First-principles data

rev-vdW-DF2 run on the reaction SiHOC(CH3)(CHC(CH3)(O))* → acac* + SiH* on Ru(10-15), acac: acetylacetonate (remark: this method missed its lab check; a bond is so stretched that an adsorbate may be little more than its pieces; the saddle has no imaginary mode on a rigid slab; a lower path, on which other bonds change too, may exist; the barrier may be far too high, as the path may not begin at the reactant's lowest pose; the saddle is mainly another motion than the bond's breaking) finished: energy barrier for the surface reaction from the adsorbed initial state = 1.28 eV
RPBE run on regular Si-O bond near the interface of Si4O5N2 on Si(001), 0.7 Å into the Si from interface 1, total charge 0, reaction: Si-O + HF → Si-F + H-O (remark: one path at one site in one model; not checked against measurements) finished: activation barrier in the forward direction = 0.40 eV, activation energy for the reverse reaction, E_a,r = 1.29 eV, reaction energy ΔE_r (E_FS − E_IS) = -0.89 eV
BEEF-vdW on rev-vdW-DF2 geometries run on unmodified molybdenum (110), ordered monolayer of the alkyne C12H5F17 (R-C≡CH → RCC* + ½ H2, R = 1H,1H,2H,2H-perfluorodecyl), 2.86 molecules per nm², 1 per cell (remark: this kind of calculation missed its lab check; such changes were mostly too negative) finished: work function change upon coating = 0.58 eV
a collision-limit estimate on PBE0-D3(BJ) run on gas-phase reaction GaH2(tBu) → GaH2 + tBu (remark: not checked against measurements) finished: log10 of an upper bound on the high-pressure rate constant in s⁻¹ at 200 °C = -9.3, log10 of an upper bound on the high-pressure rate constant in s⁻¹ at 300 °C = -4.5, log10 of an upper bound on the high-pressure rate constant in s⁻¹ at 400 °C = -1.2
transition-state theory on r²SCAN+rVV10 run on methylated amorphous SiO2 (a model of SiOCH), with 2.8 Si-CH3 and 1.4 OH per nm², reaction O-H* + Ru(C6H6)(chd) → O-Ru(C6H6)(chd·H)* (Ru(C6H6)(chd) = (benzene)(1,3-cyclohexadiene)ruthenium) at a full inhibitor layer of (dimethylamino)trimethylsilane (bound by SiMe3(NMe2) + H* → SiC3H9* + C2H7N; 0.7 per nm²), 1.45 nm² cell, gas at 10 Pa (remark: not checked against measurements; one patch of a glass that a learned potential made; the product can fall back, so it assumes a further step that takes 1 s; the slab may have a lower form; with estimated vibrations) finished: lg(r_net / s⁻¹) per site, competing pathways excluded, T = 150 °C = -15.9, lg(r_net / s⁻¹) per site, competing pathways excluded, T = 250 °C = -15.7, lg(r_net / s⁻¹) per site, competing pathways excluded, T = 350 °C = -15.7
PBEsol run on Mg-doped polar orthorhombic Hf0.5Zr0.5O2 (Pca2₁) with Mg on 3.12% of cation sites and charge-compensating vacancies on 1.56% of O sites, (001) film at -2% biaxial strain, one quasi-random Zr16Hf15MgO63 cell, lowest unconstrained path found for polarization reversal in 32 formula units (remark: not checked against measurements; the path passes a structure below both polar states) finished: ferroelectric switching barrier = 28.3 meV per formula unit
B3LYP-D4/C-PCM run on second activated complex formed as HF splits the silicon–nitrogen bond of Si(CH3)(OH)2-NHSiH3 (a cluster mimicking SiCN) in aqueous solution, 3 further explicit waters, etchant at 1 mol/L, associative path; at this point: Si-N breaks finished: Si-N bond distance (bond to the leaving group) = 2.439 Å, unsigned wavenumber of the imaginary mode = 148 cm-1
B2GP-PLYP-D3(BJ)//ωB97X-D3(BJ) run on gaseous Ni(CO)3(OH2), name: aquatricarbonylnickel (remark: not checked against measurements; the double hybrid and the other functionals disagree; an electronic state is unsure) finished: vertical IE = 9.57 eV
CCSD(T)//ωB97X-D3(BJ) run on the gas-phase dissociative ionization e⁻ + SiF2BrI → SiF2I⁺ + Br + 2 e⁻ (remark: not checked against measurements) finished: thermochemical onset at 0 K = 12.08 eV
r2SCAN run on MoSi2 [I4/mmm, #139], freestanding (110) thin film (t = 1.81 nm), 8 atomic layers, with 5.6 F atoms/nm² adsorbed in an ordered layer on the top face finished: geometry-optimised interlayer separation (layers 1 and 2 from the top) = 2.282 Å, geometry-optimised interlayer separation (layers 2 and 3 from the top) = 2.266 Å, geometry-optimised interlayer separation (layers 3 and 4 from the top) = 2.263 Å
r²SCAN ΔSCF run on InGaZnO4 in the amorphous phase, Ga atom (with a share of the trapped electrons; neighbours O at 1.90, 1.91 and 1.95 Å; nearest metal In at 2.95 Å; 1.38 Å from the defect) at an O vacancy (charge 0; the missing O was bonded to 3 In and 1 Ga; nearest metals Ga at 1.4 Å, In at 1.9 Å, In at 2.2 Å, In at 2.6 Å and Ga at 3.4 Å) (remark: not checked against measurements; a learned potential made the glass) finished: Ga 2p XPS binding energy shift vs. the mean over Ga atoms in the defect-free film = -0.10 eV
LAK on r²SCAN geometries run on amorphous multicomponent oxide with In, Ga and Zn cations in a mole ratio of 1:1:4, O atom (bonded to 1 In and 3 Zn; 3.27 Å from the defect) at interstitial H (charge -1; as a hydroxyl; nearest metals Zn at 2.4 Å, Zn at 2.6 Å, Zn at 2.6 Å, Ga at 2.7 Å and In at 2.7 Å) (remark: such values missed their lab check; a learned potential made the glass; the structure isn't a minimum in HSE06; it may ionize in a larger cell; metals trap two of the electrons, and in HSE06 such forms are almost never as stable as charge +1) finished: C_Q(¹⁷O) = 2.94 MHz